First-principles data

r2SCAN run on O_i point defect near the interface of a-ZrO2 on a-Al2O3, z = 2.6 Å into a-Al2O3 (z = 0 at interface 2), bonding neighbors: q = +2, 2 Al + 1 O, and q = -2, 3 Al (remark: one site in one model; one charge is only metastable; the glass itself may hold the carrier; the same calculation in HSE06 missed its lab check) finished: thermodynamic transition level ε(+1/0) relative to the valence band maximum of amorphous ZrO2 = 0.19 eV